{"formula": "Sr2BiH", "sg": "P4/mmm, no. 123", "xc": "r2SCAN meta-GGA", "density [g/cm³]": 5.08, "ΔE vs. competing phases [meV per atom]": 98, "cohesion energy [eV atom⁻¹]": 2.94}
{"formula": "PbS2O7", "sg": "P-1, no. 2", "xc": "r2SCAN+rVV10", "density [g/cm³]": 4.65, "ΔE vs. competing phases [meV per atom]": 23, "cohesion energy [eV atom⁻¹]": 4.37}
{"formula": "Li2RuH8", "sg": "P1, no. 1", "xc": "r2SCAN+rVV10", "density [g/cm³]": 2.34, "cohesion energy [eV atom⁻¹]": 2.84}
{"formula": "LaEuO2I2", "sg": "Pmma, no. 51", "xc": "r2SCAN meta-GGA", "density [g/cm³]": 5.98, "ΔE vs. competing phases [meV per atom]": 10, "cohesion energy [eV atom⁻¹]": 5.15, "electronic DOS g(E_F) [per eV per atom]": 0.65}
{"formula": "MnWF6", "sg": "R-3, no. 148", "xc": "r2SCAN+U", "density [g/cm³]": 5.12}
{"formula": "TlZrTe2", "sg": "P6_3/mmc, no. 194", "xc": "r2SCAN meta-GGA", "density [g/cm³]": 7.45, "cohesion energy [eV atom⁻¹]": 3.86, "electronic DOS g(E_F) [per eV per atom]": 0.66}
{"formula": "PaOs2B2", "sg": "Fddd, no. 70", "xc": "DFT (PBEsol)", "density [g/cm³]": 14.71, "electronic DOS g(E_F) [per eV per atom]": 0.85}
{"formula": "CaY2C", "sg": "P-3m1", "case": "no spin", "xc": "r2SCAN meta-GGA", "density [g/cm³]": 3.50, "cohesion energy [eV atom⁻¹]": 4.76, "electronic DOS g(E_F) [per eV per atom]": 1.034}
{"formula": "Ti2Si", "sg": "Fm-3m", "xc": "DFT (PBE)", "density [g/cm³]": 3.87, "ΔE vs. competing phases [meV per atom]": 365, "cohesion energy [eV atom⁻¹]": 5.36, "electronic DOS g(E_F) [per eV per atom]": 1.26}
{"formula": "Mg2Ni20B7", "sg": "Fm-3m, no. 225", "xc": "r2SCAN meta-GGA", "density [g/cm³]": 7.71, "ΔE vs. competing phases [meV per atom]": 64, "cohesion energy [eV atom⁻¹]": 5.04, "electronic DOS g(E_F) [per eV per atom]": 0.27}
{"formula": "K2LiLaBi2", "sg": "P-4m2, no. 115", "xc": "r2SCAN+rVV10", "density [g/cm³]": 4.69, "ΔE vs. competing phases [meV per atom]": 49, "cohesion energy [eV atom⁻¹]": 2.89}
{"formula": "ScTi4N5", "sg": "I4/m, no. 87", "xc": "r2SCAN meta-GGA", "density [g/cm³]": 5.19, "ΔE vs. competing phases [meV per atom]": 16, "cohesion energy [eV atom⁻¹]": 6.65, "electronic DOS g(E_F) [per eV per atom]": 0.40}
{"formula": "marshite (CuI)", "xc": "r2SCAN+D4", "density [g/cm³]": 5.88, "experimental value": "density 5.69 g/cm³ (marshite, zincblende)"}
{"formula": "NiSn(BO3)2", "sg": "R-3, no. 148", "xc": "r2SCAN+U", "density [g/cm³]": 5.17, "ΔE vs. competing phases [meV per atom]": -33}
{"formula": "EuBr2", "sg": "Pnma", "xc": "r2SCAN+rVV10", "density [g/cm³]": 5.95, "ΔE vs. competing phases [meV per atom]": -244, "cohesion energy [eV atom⁻¹]": 4.11, "experimental value": "EuBr2 (P4/n): density 5.44 g/cm³"}
{"formula": "GdAg2Si2", "sg": "I4/mmm, no. 139", "xc": "r2SCAN meta-GGA", "density [g/cm³]": 7.68, "ΔE vs. competing phases [meV per atom]": -20, "cohesion energy [eV atom⁻¹]": 4.23, "electronic DOS g(E_F) [per eV per atom]": 0.20}